First-principles data

Compound	Symmetry	System	Theory	Calculated band gap [eV]
Ge2N2O	Cmc21, No. 36	(010) slab, 11.6 Å film	PBE0@PBE	3.78